First-principles data

crystal; space group; system; theory; remark; result
zinc blende AlN with Zn on 4.17% of the cation sites and Ge on 4.17% of the cation sites; -; stress-free, one quasi-random Al44Zn2Ge2N48 cell; DFT (LDA); not checked against measurements; lattice constant a 4.352 Å
amorphous In-Ga-Zn oxide (In:Ga:Zn = 1:3:6); -; "Zn atom (with a share of the trapped electrons; neighbours O at 1.95, 2.01 and 2.04 Å; nearest metal In at 2.60 Å; 4.8 Å from the defect) at interstitial H (charge -1; as a hydroxyl; nearest metals Ga at 2.5 Å, Zn at 2.7 Å, Ga at 2.8 Å, Zn at 2.9 Å and In at 2.9 Å)"; DFT-r2SCAN; "not checked against measurements; a learned potential made the glass; metals trap two of the electrons, and in HSE06 such forms are almost never as stable as charge +1; includes a lasting rearrangement of the glass; without the cell's charged background, about 0.2 eV higher per unit of positive charge; with the core hole its sign may differ"; "initial-state ΔBE(Zn 1s) vs. the Zn mean in the defect-free film 0.72 eV; ΔE_B(Zn 1s, initial state) with respect to the same site in the defect-free cell 0.69 eV"
amorphous gallium-zinc oxide (1:5 Ga:Zn); -; "Ga atom (neighbours O at 1.83, 1.85 and 1.90 Å; H at 1.65 Å; nearest metal Ga at 3.09 Å; 1.65 Å from the defect) at an O vacancy holding one H (charge +1; as H on metal; the missing O was bonded to 1 Ga and 2 Zn; nearest metals Ga at 1.8 Å, Zn at 1.9 Å, Zn at 2.4 Å, Zn at 3.3 Å and Zn at 3.6 Å)"; DFT-r2SCAN; "such values missed their lab check; a learned potential made the glass"; "⁷¹Ga QCC (C_Q) -7.8 MHz; quadrupolar asymmetry 0.80"
vacant oxygen site near the boundary between amorphous SiO₂ and the (010) face of β-phase Ga₂O₃; -; 5.3 Å into the β-Ga2O3 from interface 1, at a site bonded to 3 Ga; TASK; "one site in one model; the same calculation in HSE06 missed its lab check"; ε(+2/0) above the β-Ga₂O₃ valence band maximum 2.14 eV
Sb in place of one Al atom 4.2 Å below the Al/Ru-terminated RuAl(110) surface; -; -; rev-vdW-DF2; this method missed its lab check on pure metals; substitutional incorporation energy (Sb source: gaseous SbH₃ minus 3/2 H₂, Al sink: crystalline Al) -0.36 eV
amorphous Ta₂O₅ surface at a coverage of 4.7 OH per nm²; -; "N atom (in C4H13N2OTi; bonded to 2 C and Ti, and to Ta of the surface) of the adsorbed product of the step O-Ti(NMe2)3* + H2O → O-Ti(NMe2)2(OH)* + HNMe2 (earlier: Ti(NMe2)4 binds at O-H and loses NMe2 as HNMe2), coverage 0.79 per nm²"; r2SCAN ΔSCF on r2SCAN+rVV10 geometries; "its lab check passed, but had no case like this; one small patch, and a learned potential made the glass; the surface is metastable, as it has a lower form; the product may have lower forms"; N 1s binding energy (referenced to the vacuum level of the adsorbate-free surface, calibrated to one measured line) 402.58 eV
hydroxylated α-Al₂O₃(0001) surface with 15.3 nm⁻² of bridging OH; -; "reaction O-SiH3* + H2O → O-SiH2(OH)* + H2 (co-reactant's ligand exchange; following O-H* + SiH3(NiPr2) → O-SiH3* + HNiPr2; the grafted Si is bonded to one O of the surface), 1.37 nm² cell"; r2SCAN+rVV10; charges from the smooth valence density; "net Bader charge of the reacting Si at the TS 2.89 e; net Bader charge of the reacting O at the TS -1.43 e"
vitreous LaAlO₃; -; reaction Al-O + HCl → Al-Cl + H-O of one molecule with one Al-O bond, at one 1.76 Å bond picked as typical, with the attacked Al bonded to 4 O, and the leaving O to 2 Al and 1 La at angles of 120° and 134° to the bond, in the product; r2SCAN+rVV10; "a learned potential made the glass; other bonds change too; the molecule falls apart with no barrier; the attacked bond doesn't fully break"; "separation between the Al under attack and the departing O 1.91 Å; Al–Cl_mol distance at the attacked Al 2.38 Å; distance between the attacking molecule's chlorine and the transferring hydrogen 2.89 Å; distance between the leaving O and the transferred H 0.99 Å"
GaN (gallium nitride); -; iridium in an interstitial position (Irᵢ), charge 0, spin 1/2, about Cs symmetry, nucleus: N with 4 Ga at 1.91 to 2.06 Å and 1 Ir at 2.44 Å, 2.44 Å from the atom with the most spin; PBEsol on HSE06 geometries; -; "isotropic hyperfine parameter A_iso of ¹⁴N 1.38 MHz; nitrogen-14 anisotropic hyperfine parameter (A∥ − a)/2 2.69 MHz; C_Q(¹⁴N) -0.69 MHz; Voronoi spin population of the atom 0.054 electrons"
monoclinic ZrO₂; #14; technetium at the zirconium position (TcZr), net spin 0 μB at charge +3 and 1 μB at charge +2; DFT-HSE06; such values missed their lab check; "relaxation energy in charge state +3, from the equilibrium geometry of charge state +2 0.84 eV; Huang–Rhys factor S for relaxation in charge state +3 from the geometry of charge state +2 18; effective vibrational energy ħΩ of the charge +3 state along the +3/+2 configuration coordinate 37 meV; relaxation energy in charge state +2, from the equilibrium geometry of charge state +3 0.94 eV; Huang–Rhys factor S for relaxation in charge state +2 from the geometry of charge state +3 21; effective vibrational energy ħΩ of the charge +2 state along the +3/+2 configuration coordinate 37 meV"
zinc-blende BN; -; hydrogen in an interstitial position complexed with hydrogen in an interstitial position (Hᵢ–Hᵢ), charge +1, spin 1/2, about C3v symmetry; DD-PBE0 on HSE06 geometries; this charge is never the stable one; "total boron spin population 0.25 electrons; total hydrogen spin population 0.35 electrons; total nitrogen spin population 0.40 electrons"
polar orthorhombic (Pca21) ZrO2 with Sr on 6.25% of the cation sites and compensating vacancies on 3.12% of the O sites; -; (111) film at 0% biaxial strain, one quasi-random Zr30Sr2O62 cell, uniform polarization reversal with oxygen crossing the cation planes, through Pbcm; r2SCAN+rVV10; not checked against measurements; "ferroelectric switching barrier 120.0 meV per formula unit; total energy change on polarization reversal with the dopant configuration frozen 0.0 meV per formula unit; P_s = ΔP/2 along the c axis 62.3 μC/cm2; P_s along the film normal 36.1 μC/cm2"
nitrogen interstitial close to the amorphous SiO₂/amorphous InGaZnO₄ interface; -; 1.8 Å into the amorphous InGaZnO4 from interface 2, bonded to 1 Ga + 2 O at charge +3, bonded to 1 In + 1 O + 1 Si + 1 Zn at charge -1, Fermi level at the VBM of amorphous InGaZnO4, against N2 molecules; DFT-HSE06; "one site in one model; not converged with the cell's size; not checked against measurements"; "ΔH_f (q = +3) -1.54 eV; ΔH_f (q = +2) -0.34 eV"
CoSi₂ (cobalt silicide); #225; phosphorus in an interstitial position (Pᵢ), P takes a site of Co and pushes that atom out, under 1 bar each of PH3 and H2, if no compound forms; RPBE on rescaled r2SCAN geometries; not checked against measurements; "log10 of the equilibrium concentration of dissolved P in atoms per host atom at 100 °C -14.5; log10 of the equilibrium concentration of dissolved P in atoms per host atom at 400 °C -7.6; log10 of the equilibrium concentration of dissolved P in atoms per host atom at 800 °C -4.2"
hydroxylated bixbyite Y2O3(111), with 3.1 bridging OH per nm²; -; "C atom (in C5H7O2; bonded to H and 2 C) of reacted acetylacetone (enol) (split into C5H7O2 (on Y) and H (on O)), coverage 0.52 per nm²"; r2SCAN on r2SCAN+rVV10 geometries; other products may be lower; "atoms-in-molecules (AIM) charge on C in the ground state 0.02 e; net Bader charge of the core-ionized carbon atom, core-hole charge included -1.29 e; Bader electrons gained by the adsorbate upon core-hole creation (overestimates the charge transfer) 0.14"
substitutional Te on the W site in freestanding 2H-WTe₂ monolayer; -; -; DFT-HSE06; "a charge is only barely stable; such values missed their lab check"; "charge-state transition level (0/+) referenced to the VBM 0.13 eV; charge-state transition level (0/+) under the CBM 1.40 eV; ε(+1/0) vs. vacuum -4.87 eV"
PH₂ on Al-terminated Ni₂Al₃(101̄1); -; -; rev-vdW-DF2; this method missed its lab check; formation energy relative to PH₃(g) and H₂(g) -1.44 eV
gas-phase ligand exchange Ir(cod)Cp + Al(CH3)3 → Ir(CH3)(cod) + Al(CH3)2Cp; -; cod: 1,5-cyclooctadiene; ωB97M-V//ωB97X-D3(BJ); not checked against measurements; "ΔH_rxn at 298 K 180.5 kJ mol⁻¹; ΔG_r at 1 bar and 100 °C 173.1 kJ mol⁻¹; ΔG_r at 1 bar and 200 °C 170.7 kJ mol⁻¹; ΔG_r at 1 bar and 300 °C 168.3 kJ mol⁻¹; ΔG_r at 1 bar and 400 °C 165.7 kJ mol⁻¹"
gaseous GeCl(NH2)3; -; name: triaminochlorogermane; binary-encounter-Bethe (BEB) theory on G0W0 levels//ωB97X-D3(BJ); not checked against measurements; "total ionisation cross section σ_ion for 100 eV electrons 14.5 Å²; total ionisation cross section σ_ion for 200 eV electrons 11.4 Å²; total ionisation cross section σ_ion for 500 eV electrons 6.65 Å²; total ionisation cross section σ_ion for 1000 eV electrons 4.01 Å²"
amorphous oxide with a metal composition of In:Ga:Zn = 3:2:1; -; "O atom (bonded to 2 In, 1 Ga and 1 Zn; 3.39 Å from the defect) at interstitial H (charge +1; as a hydroxyl; nearest metals Ga at 2.4 Å, In at 2.5 Å, In at 2.8 Å, In at 2.9 Å and In at 3.0 Å)"; LAK on r2SCAN geometries; "such values missed their lab check; a learned potential made the glass"; ¹⁷O quadrupolar coupling constant C_Q -2.39 MHz
cleavage of the Si–O bond in the Hf silicate model cluster Si(OH)₃-OHf(OH)₃ by aqueous HF₂⁻; -; 3 further explicit waters, etchant at 1 mol/L, associative path; ωB97M-V/SMD//B3LYP-D4; "this method missed its lab check; the metal has fewer neighbors than in many solids, so may react far more easily than its film; the metal may hold too few waters; forms with a further bridge, which can be much lower, were left out"; log10 of the Eyring rate constant per bond (s⁻¹) at 25 °C and 1 M etchant 3.0
Rh; #225; cleavage along a (111) plane doped with Pd at Rh sites, 4.0 Pd per nm² or 1 per 4 primitive cells of the plane, neutral cell, cut between atomic planes 2.19 Å apart, with Pd on the relaxed surface after cleaving; DFT-r2SCAN; r2SCAN probably overstates the clean faces' magnetism; electron work function (of the face with Pd) 5.11 eV
amorphous In-Ga oxide (In:Ga = 3:1); -; "In atom (bonded to 5 O; to 6 O without the defect; 2.45 Å from the defect) at an O vacancy (charge +2; the missing O was bonded to 3 In and 1 Ga; nearest metals In at 2.1 Å, Ga at 2.4 Å, In at 2.5 Å, In at 2.7 Å and Ga at 3.3 Å)"; DFT-r2SCAN; "such values missed their lab check, which had only other elements; a learned potential made the glass"; "C_Q (e²qQ/h) of ¹¹⁵In 207 MHz; quadrupolar asymmetry 0.12"
amorphous oxide with a metal composition of In:Ga:Zn = 2:1:3; -; "Zn atom (bonded to 4 O; 3.24 Å from the defect) at an O vacancy holding one H (charge +1; as H on metal; the missing O was bonded to 2 In, 1 Ga and 1 Zn; nearest metals Ga at 1.7 Å, In at 2.2 Å, In at 2.5 Å, Zn at 2.5 Å and Ga at 3.2 Å)"; HSE06 on r2SCAN geometries; "such values missed their lab check; a learned potential made the glass; the sign means little, as η is near 1"; zinc-67 quadrupolar coupling C_Q 30.0 MHz